{"formula": "AlN(0001) partially F-terminated, 3 F to every 4 top-layer Al", "case": "recoil ejection of AlF from the surface, kick along the outward normal to the group AlF as a whole with ligands that it shared with its neighbours, which has 3 Al-N and 1 F-Al bonds to the surface and whose Al lies 1.81 Å below the highest atom, 1.00 nm² cell at 0 K", "xc": "r²SCAN", "mean Al–N anchoring bond length, pre-kick [Å]": 1.87, "fluorine–aluminum bond length to the surface before the kick [Å]": 2.13, "Al-F interatomic distance within the group, before the kick [Å]": 1.84, "initial net Bader charge of the group [e]": 1.53, "Bader partial charge on the recoil aluminum atom before it is kicked [e]": 2.43, "pre-recoil average Bader net charge of the aluminum atoms bonded to it [e]": 2.44}